- diffusion of the Al vacancy along the coincidence interface of RuAl(110) with N-terminated TiN(111), 13:21 surface unit cells, twist angle 11.3°, in-plane strain in TiN of 1.7% and -1.2%: RPBE (remark: the same calculation in r2SCAN missed its lab check; an idealized interface; not relaxed in its magnetic state) migration barrier (along [001]) 2.55 eV, migration barrier (along [1-10]) 2.55 eV, migration barrier in the easiest direction minus the bulk's 0.07 eV, migration barrier in the easiest direction minus the bulk's, plus the segregation energy -1.72 eV